First-principles data

Cs2RuCl6 (Fm-3m), Sr substituting for Cs, 1 in 8
functional: DFT-HSE06
total spin magnetic moment of the cell: 7 μ_B
highest spin moment of any atom: 1.453 μ_B

tetragonal Ag₂MnSnS₄ (I-42m, #121), point defect Pb_Ag, 1 out of 8
functional: DFT-r2SCAN
remark: doubtful: the moment doesn't fit the electron count, so bands are partly filled on this k-mesh
total spin magnetic moment of the cell: 19.11 μ_B
highest spin moment of any atom: 4.284 μ_B